Crystal	Symmetry	System	Theory	Isotropic HFCC for ¹³C [MHz]	Dipolar part of the ¹³C hyperfine interaction, (A∥ − A_iso)/2 [MHz]	Voronoi spin population of the atom [electrons]
4H-silicon carbide	No. 186	As(Si)-V(Si) pair, 4H polytype, charge -1, spin 1, on the quasi-cubic site of Si and the quasi-cubic site of Si, about C1 symmetry, nucleus: C with 3 Si at 1.83 to 1.85 Å, 3.4 Å from the atom with the most spin	DD-PBE0 on HSE06 geometries	56.9	27.2	0.625